Calculated properties

InAu4 (space group C2/m, No. 12), neutral In on the Au site, 30-atom cell
functional: HSE03
near-Fermi-level density of states (DOS, window half-width ≈ 0.4 eV): 0.228 states/eV per atom

ZnNi2Y (space group Pmma, No. 51), Pd-on-Ni substitution (11-fold site), 25% Pd
functional: HSE06
near-Fermi-level density of states (DOS, window half-width ≈ 0.4 eV): 0.472 states/eV per atom

Heusler NbCo2Al (space group Fm-3m), Na substituting for Nb, 1 in 8
functional: r2SCAN
near-Fermi-level density of states (DOS, window half-width ≈ 0.4 eV): 0.360 states/eV per atom
spin polarisation in the vicinity of the Fermi level: 66.72 %
total spin magnetic moment of the cell: 12 μB
maximum local spin moment: 1.056 μB

Fe6CoPt (space group Pmmm), Ru substituting for Co, 1 in 4
functional: PBEsol
near-Fermi-level density of states (DOS, window half-width ≈ 0.4 eV): 0.846 states/eV per atom
spin polarisation in the vicinity of the Fermi level: -27.64 %
total spin magnetic moment of the cell: 71.44 μB
maximum local spin moment: 2.791 μB

Mo2TiWSe8 (space group Pmm2, No. 25), neutral interstitial Mo, 24-atom cell
functional: r2SCAN+rVV10
remark: doubtful: the average over energy may be far from the value at the Fermi level itself, and can even change the other way
near-Fermi-level density of states (DOS, window half-width ≈ 0.4 eV): 0.099 states/eV per atom

Rh2PtCdO6 (space group Cmmm, No. 65), F-on-O substitution (2-fold site), 1 in 24
functional: WC
near-Fermi-level density of states (DOS, window half-width ≈ 0.4 eV): 0.621 states/eV per atom

CoLa2MgC (space group P4/mmm, No. 123)
functional: r2SCAN+rVV10
near-Fermi-level density of states (DOS, window half-width ≈ 0.4 eV): 0.633 states/eV per atom

Pd9Sc2Te (space group P4/mmm, No. 123), Pt-on-Pd substitution (site 4 of 4), 5.56% Pt
functional: SOGGA11
remark: doubtful
near-Fermi-level density of states (DOS, window half-width ≈ 0.4 eV): 0.640 states/eV per atom

Ni2CoPtSi2 (space group P4mm, No. 99)
functional: r2SCAN
near-Fermi-level density of states (DOS, window half-width ≈ 0.4 eV): 0.653 states/eV per atom
G_VRH: 74.13 GPa
VRH Young's modulus: 200.4 GPa
second-order elastic constant C11: 274.8 GPa
second-order elastic constant C12: 200.7 GPa
second-order elastic constant C13: 174.3 GPa

PtNiRu6W4 (space group P1, No. 1)
functional: r2SCAN
near-Fermi-level density of states (DOS, window half-width ≈ 0.4 eV): 0.956 states/eV per atom
alloy formation enthalpy from the Cm parent compounds W2Ru3Ni and W2Ru3Pt: -1.188 meV/atom

Ni3In (space group Pm-3m), Ga substituting for In, 1 in 8
functional: HISS
remark: doubtful: the cell isn't fully relaxed
near-Fermi-level density of states (DOS, window half-width ≈ 0.4 eV): 0.328 states/eV per atom
spin polarisation in the vicinity of the Fermi level: -31.98 %
total spin magnetic moment of the cell: 13.23 μB
maximum local spin moment: 0.629 μB

CoRuY2Si2 (space group P-4m2, No. 115)
functional: r2SCAN+rVV10
near-Fermi-level density of states (DOS, window half-width ≈ 0.4 eV): 0.518 states/eV per atom